compound; symmetry; method; result
YPd3B; P4mm; DFT-r2SCAN; "field gradient Vzz (Y) -0.13 ×10²¹ V/m²; field gradient's asymmetry (Y) 0.00; field gradient Vzz (B) -0.70 ×10²¹ V/m²; field gradient's asymmetry (B) 0.00; quadrupole coupling size (B) 0.686 MHz; highest NQR line (B) 0.343 MHz"
Sr2Pd6P3; P-62m; DFT-r2SCAN; "field gradient Vzz (Sr) 1.78 ×10²¹ V/m²; field gradient's asymmetry (Sr) 0.00; quadrupole coupling size (Sr) 13.1 MHz; highest NQR line (Sr) 2.18 MHz; field gradient Vzz (P) -1.15 ×10²¹ V/m²; field gradient's asymmetry (P) 0.18"
C14H10BrN3O3; P1; r²SCAN+rVV10; "field gradient Vzz (Br) 73.9 ×10²¹ V/m²; field gradient's asymmetry (Br) 0.12; quadrupole coupling size (Br) 552 MHz; highest NQR line (Br) 277 MHz"
Mn2CoInC; P4/mmm; DFT-r2SCAN; "field gradient Vzz (C) -0.21 ×10²¹ V/m²; field gradient's asymmetry (C) 0.00"
Pd4CuAl; Cmmm; DFT-r2SCAN; "field gradient Vzz (Cu) -1.69 ×10²¹ V/m²; field gradient's asymmetry (Cu) 0.21; quadrupole coupling size (Cu) 8.98 MHz; highest NQR line (Cu) 4.52 MHz; field gradient Vzz (Al) -0.44 ×10²¹ V/m²; field gradient's asymmetry (Al) 0.04"
Sc3Zr2Al3; Immm; DFT-r2SCAN; "field gradient Vzz (Zr) 2.95 ×10²¹ V/m²; field gradient's asymmetry (Zr) 0.26; quadrupole coupling size (Zr) 12.6 MHz; highest NQR line (Zr) 3.72 MHz"
UCuGe; P-6m2; DFT-r2SCAN; "field gradient Vzz (Cu) 5.43 ×10²¹ V/m²; field gradient's asymmetry (Cu) 0.05; quadrupole coupling size (Cu) 28.9 MHz; highest NQR line (Cu) 14.4 MHz; field gradient Vzz (Ge) -0.64 ×10²¹ V/m²; field gradient's asymmetry (Ge) 0.88"
Bi2Cu2HfO4S2; I4/mmm; DFT-r2SCAN; "field gradient Vzz (O) -1.99 ×10²¹ V/m²; field gradient's asymmetry (O) 0.38; quadrupole coupling size (O) 1.23 MHz; highest NQR line (O) 0.359 MHz; field gradient Vzz (S) 2.18 ×10²¹ V/m²; field gradient's asymmetry (S) 0.00"